We ran DFT (r2SCAN) on PdAuZn (I4mm, no. 107) (+1.5% (001) biaxial strain) and found that its strain component in the direction normal to (001) is -2.923 %.
When Z-phase TaCrN (P4/nmm) (+0.75% biaxial strain in the (001) plane) is calculated with DFT (r2SCAN), the strain component in the direction normal to (001) is -0.405 %.